DFT results

Within r²SCAN, interstitial Ni in Mg3ZnTe4 (P-43m) is found to have a binding energy of a single interstitial Ni atom of -1.76 eV, a volume change on inserting one Ni atom of 3.3 Å3 and a net cell magnetic moment change ΔM for one added Ni atom of 0.00 Bohr magnetons.
Within r²SCAN+rVV10, hexagonal La5Sb3 (P63/mcm, No. 193) is found to have a calculated E_gap of 0.0 eV.